Computed values

| Crystal | Symmetry | Functional | Reflectance (450 nm) [%] | Reflectance (550 nm) [%] | Reflectance (633 nm) [%] | Reflectance (650 nm) [%] |
|---|---|---|---|---|---|---|
| Ca2NiCu | P21/m | r²SCAN | 53 | 56 | 54 | 55 |